Calculated properties

Si–H bond-breaking reaction of SiH(SiH3)2–H, a cluster model for Si, with F⁻(aq), no extra explicit H2O, [etchant] = 1 M, associative mechanism by ωB97M-V/C-PCM//B3LYP-D4 (remark: this method missed its lab check; the change with temperature is unreliable; rough, as its top isn't a saddle; with so few waters the barrier may be far off) => log10 of the Eyring rate constant per bond (s⁻¹) at 80 °C and 1 M etchant -0.3
the aqueous cleavage of the Ta-O bond of TaO(OH)2-OTaO(OH)2 (a cluster model of Ta2O5) by water, 2 further explicit waters, in pure water, hydrolysis by LC-ωPBE-D3(BJ)/SMD//B3LYP-D4 (remark: this method missed its lab check; the change with temperature is unreliable; rough, as its top isn't a saddle; the metal has fewer neighbors than in many solids, so may react far more easily than its film; the metal may hold too few waters; ωB97M-V's barriers on metals are below measured ones; forms with a further bridge, which can be much lower, were left out) => log10 k (Eyring, per bond, k in s⁻¹, 80 °C, pure water) 4.8, log10 k (Eyring, per bond, k in s⁻¹, 160 °C, pure water) 6.4
SiF3–NHSi(CH3)3 + H2O (aqueous Si–N cleavage assisted by H3PO4, SiCN cluster model), associative attack at 1 molar etchant, with 3 more water molecules included explicitly by LC-ωPBE-D3(BJ)/SMD//B3LYP-D4 (remark: this method missed its lab check; the change with temperature is unreliable; ωB97M-V's Si-N barriers are far below those from measured etch rates) => log10 of the Eyring rate constant per bond (s⁻¹) at 80 °C and 1 M etchant 3.3, log10 of the Eyring rate constant per bond (s⁻¹) at 160 °C and 1 M etchant 5.3
aqueous Ge–Si oxidation reaction between H2O2 and the GeH2(SiH3)–SiH3 molecular cluster model of SiGe, 1 extra explicit H2O, etchant concentration 1 mol/L, multi-step oxidative route by LC-ωPBE-D3(BJ)/SMD//B3LYP-D4 (remark: this method missed its lab check; the change with temperature is unreliable; ωB97M-V's barriers for Ge and SiGe are far above those from measured etch rates) => log10 of the Eyring rate constant per bond (s⁻¹) at 80 °C and 1 M etchant -11.0
OH⁻ cleavage of Si-O in Si(CH2CH2CF3)(OH)2-OSiH3(aq), a cluster model of a low-κ film or a silane monolayer, associative attack at 1 molar etchant, with 3 more water molecules included explicitly by r2SCAN-D4/SMD//B3LYP-D4 (remark: this method missed its lab check; the change with temperature is unreliable) => log10 of the Eyring rate constant per bond (s⁻¹) at 80 °C and 1 M etchant 4.8
Ti–O bond scission in Ti(OH)3-OTi(OH)3, a molecular model of TiO2, via acidic hydrolysis with H3O⁺ in water, no extra explicit H2O, [etchant] = 1 M, hydrolytic pathway by r2SCAN-D4/SMD//B3LYP-D4 (remark: this method missed its lab check; the change with temperature is unreliable; the metal has fewer neighbors than in many solids, so may react far more easily than its film; the metal may hold too few waters; with so few waters the barrier may be far off; ωB97M-V's barriers on metals are below measured ones; forms with a further bridge, which can be much lower, were left out) => log10 of the Eyring rate constant per bond (s⁻¹) at 80 °C and 1 M etchant 5.1, log10 of the Eyring rate constant per bond (s⁻¹) at 160 °C and 1 M etchant 6.6
the aqueous cleavage of the Si-O bond of Si(OSiH3)F2-OSiH3 (a cluster model of SiO2) by OH⁻, 4 further explicit waters, etchant at 1 mol/L, associative path by r2SCAN-D4/SMD//B3LYP-D4 (remark: this method missed its lab check; the change with temperature is unreliable) => log10 of the Eyring rate constant per bond (s⁻¹) at 80 °C and 1 M etchant 4.3
aqueous etching reaction in which HF acts with HCl to split the Si–N bond of Si(NH2)(OH)2-N(SiH3)2 (a model cluster for Si3N4), associative reaction path, 1 M etchant as a preformed complex, 3 added explicit waters by LC-ωPBE-D3(BJ)/SMD//B3LYP-D4 (remark: this method missed its lab check; the change with temperature is unreliable; probably overstates the barrier, as another protonated group would leave first; ωB97M-V's Si-N barriers are far below those from measured etch rates) => log10 of the Eyring rate constant per bond (s⁻¹) at 80 °C and 1 M preassociated etchant 9.8
HBr-mediated Ga–Sb bond scission in the GaSb model cluster Ga(OH)2(H2O)-SbH2 in water, with 3 extra waters treated explicitly, 1 mol L⁻¹ preassembled etchant, metal first coordinates the incoming group by r2SCAN-D4/SMD//B3LYP-D4 (remark: this method missed its lab check; the change with temperature is unreliable; the metal has fewer neighbors than in many solids, so may react far more easily than its film; the metal may hold too few waters; ωB97M-V's barriers on metals are below measured ones) => log10 of the Eyring rate constant per bond (s⁻¹) at 80 °C and 1 M preassociated etchant -1.6
Si–Ge bond cleavage in SiHF2-GeH3 (a cluster model of SiGe) by F⁻ in aqueous solution, associative attack at 1 molar etchant, with 3 more water molecules included explicitly by DLPNO-CCSD(T)/CBS//B3LYP-D4 plus ωB97M-V/SMD solvation (remark: this method missed its lab check; the change with temperature is unreliable; ωB97M-V's barriers for Ge and SiGe are far above those from measured etch rates) => log10 of the Eyring rate constant per bond (s⁻¹) at 80 °C and 1 M etchant 5.9
the aqueous oxidation of the Ge-H bond of Ge(GeH3)3-H (a cluster model of germanium) by H2SO5, 3 further explicit waters, etchant at 1 mol/L, its parts already together, one-step oxidation by r2SCAN-D4/SMD//B3LYP-D4 (remark: this method missed its lab check; the change with temperature is unreliable; B3LYP-D4 and ωB97M-V disagree, so the saddle may be misplaced; ωB97M-V's barriers for Ge and SiGe are far above those from measured etch rates) => log10 of the Eyring rate constant per bond (s⁻¹) at 80 °C and 1 M preassociated etchant 3.3, log10 of the Eyring rate constant per bond (s⁻¹) at 130 °C and 1 M preassociated etchant 3.4
aqueous oxidation of the Si-H bond of Si(OSiH3)2(SiH3)-H (a cluster model of silicon's native oxide) by peracetic acid with HF, stepwise oxidation mechanism, with 3 additional explicit waters, etchant as a preformed complex at 1 M by ωB97M-V/C-PCM//B3LYP-D4 (remark: this method missed its lab check; the change with temperature is unreliable) => log10 of the Eyring rate constant per bond (s⁻¹) at 80 °C and 1 M preassociated etchant -5.6
aqueous-phase oxidation of the Si-Si bond of Si(OH)3-Si(OH)3 (Si cluster model) by H2O2, explicit solvation by 3 extra waters, 1 molar etchant, oxidation in more than one elementary step by r2SCAN-D4/SMD//B3LYP-D4 (remark: this method missed its lab check; the change with temperature is unreliable) => log10 of the Eyring rate constant per bond (s⁻¹) at 80 °C and 1 M etchant 2.3
aqueous oxalic acid attack on the Zn-O bond joining Zn(OH)(H2O)2 and OGa(OH)2(H2O) in a cluster model of an In/Ga/Zn/Sn oxide like IGZO or ITO, 3 added explicit waters, c(etchant) = 1 mol/L, via initial addition of the new group to the metal by ωB97M-V/C-PCM//B3LYP-D4 (remark: this method missed its lab check; the change with temperature is unreliable; the metal has fewer neighbors than in many solids, so may react far more easily than its film; the metal may hold too few waters; ωB97M-V's barriers on metals are below measured ones; forms with a further bridge, which can be much lower, were left out) => log10 of the Eyring rate constant per bond (s⁻¹) at 80 °C and 1 M etchant 6.3
the aqueous cleavage of the Si-H bond of SiH3-H by F⁻ with NH4⁺, 3 further explicit waters, etchant at 1 mol/L, its parts already together, associative path by r2SCAN-D4/SMD//B3LYP-D4 (remark: this method missed its lab check; the change with temperature is unreliable) => log10 of the Eyring rate constant per bond (s⁻¹) at 80 °C and 1 M preassociated etchant 0.7
the aqueous cleavage of the Si-Si bond of Si(OH)3-SiH2PH2 (a cluster model of phosphorus-doped silicon) by F⁻, 3 further explicit waters, etchant at 1 mol/L, associative path by PBE0-D3(BJ)/SMD//B3LYP-D4 (remark: this method missed its lab check; the change with temperature is unreliable) => log10 of the Eyring rate constant per bond (s⁻¹) at 80 °C and 1 M etchant 4.1
OH⁻-induced Si–Si cleavage of Si(OH)3-SiH2SiH3 in water (cluster model for Si), associative attack at 1 molar etchant, with 3 more water molecules included explicitly by ωB97M-V/C-PCM//B3LYP-D4 (remark: this method missed its lab check; the change with temperature is unreliable) => log10 of the Eyring rate constant per bond (s⁻¹) at 80 °C and 1 M etchant 5.9
wet-etch step in which water cleaves the Ge-O bond of GeF3-OSi(OH)3 (cluster model of Ge silicate), microsolvated by 3 additional waters, in pure water, associative channel by LC-ωPBE-D3(BJ)/SMD//B3LYP-D4 (remark: this method missed its lab check; the change with temperature is unreliable) => log10 k (Eyring, per bond, k in s⁻¹, 80 °C, pure water) 5.5, log10 k (Eyring, per bond, k in s⁻¹, 160 °C, pure water) 6.7
oxidation of the Si-Si bond in the SiF3-SiF3 cluster (a model for silicon) by the HO2⁻ anion in aqueous medium, explicit solvation by 3 extra waters, 1 molar etchant, oxidation in more than one elementary step by r2SCAN-D4/SMD//B3LYP-D4 (remark: this method missed its lab check; the change with temperature is unreliable) => log10 of the Eyring rate constant per bond (s⁻¹) at 80 °C and 1 M etchant 8.7
aqueous-phase Si–N bond breaking by HF in silicon nitride modeled by the Si(OH)3-NH2 cluster, associative attack at 1 molar etchant, with 2 more water molecules included explicitly by DLPNO-CCSD(T)/CBS//B3LYP-D4 plus ωB97M-V/SMD solvation (remark: this method missed its lab check; the change with temperature is unreliable; ωB97M-V's Si-N barriers are far below those from measured etch rates) => log10 of the Eyring rate constant per bond (s⁻¹) at 80 °C and 1 M etchant 7.3
aqueous cleavage of the Si-Si bond of SiH-Si at a corner of a ten-atom cage cut from silicon and capped with H, as on a (111) face (a cluster model of silicon) by HF with H3O⁺, microsolvated by 3 additional H2O, c(preassociated etchant) = 1 mol/L, direct path without an adduct by PBE0-D3(BJ)/SMD//B3LYP-D4 (remark: this method missed its lab check; the change with temperature is unreliable) => log10 of the Eyring rate constant per bond (s⁻¹) at 80 °C and 1 M preassociated etchant -12.5
aqueous oxidation of the Si-Si bond of Si(OH)3-Si(OH)3 (a cluster model of silicon) by peracetic acid, explicit solvation by 3 extra waters, 1 molar etchant, oxidation in more than one elementary step by r2SCAN-D4/SMD//B3LYP-D4 (remark: this method missed its lab check; the change with temperature is unreliable) => log10 of the Eyring rate constant per bond (s⁻¹) at 80 °C and 1 M etchant 0.3
the aqueous cleavage of the Si-Br bond of Si(SiH3)3-Br (a cluster model of silicon after a halogen's etch) by F⁻, 6 further explicit waters, etchant at 1 mol/L, associative path by ωB97M-V/C-PCM//B3LYP-D4 (remark: this method missed its lab check; the change with temperature is unreliable; rough, as its top isn't a saddle) => log10 of the Eyring rate constant per bond (s⁻¹) at 80 °C and 1 M etchant 6.7
Si–O bond-breaking step in the wet etching of SiO2 (modeled by the Si(OSiH3)(OH)2-OH cluster) by aqueous HF with H3PO4, associative reaction path, 1 M etchant as a preformed complex, 3 added explicit waters by LC-ωPBE-D3(BJ)/SMD//B3LYP-D4 (remark: this method missed its lab check; the change with temperature is unreliable) => log10 of the Eyring rate constant per bond (s⁻¹) at 80 °C and 1 M preassociated etchant 2.4, log10 of the Eyring rate constant per bond (s⁻¹) at 160 °C and 1 M preassociated etchant 2.2